Calculated properties

At the r2SCAN+U+rVV10 level, Ra2VBr6 (space group P21/c, No. 14) shows an effective electron mass in the b direction of 4.5 m₀ and an electron mass 3° off the a-axis of 20 m₀.
At the r²SCAN level, MoCr2Si6 (space group C222) shows an electron mass parallel to the a-axis of 0.64 m₀, an effective electron mass in the b direction of 0.73 m₀ and an electron mass parallel to the c-axis of 1.4 m₀.
According to r2SCAN+rVV10, C10H16N2O4 (space group P21) has an electron mass parallel to the a-axis of 4.8 m₀ and an effective electron mass in the b direction of 5.9 m₀.
At the r²SCAN level, Cs2Ga3(As3O10)(AsO4)2 (space group C2/c, No. 15) shows an electron effective mass me* at 5° from c of 0.41 m₀ and a conduction-band effective mass normal to that direction of 0.53 m₀.
At the r2SCAN+rVV10 level, CsScSe2 (space group R-3m) shows a me* in the ab plane of 0.52 m₀ and an electron mass parallel to the c-axis of 0.69 m₀.
At the r2SCAN+rVV10 level, palladium(II) fluoride (PdF2) (space group P21/c, No. 14) shows an electron effective mass me* at 5° from c of 1.7 m₀, an electron effective mass at 5° from the normal to the bc plane of 2.2 m₀ and an effective electron mass in the b direction of 2.5 m₀.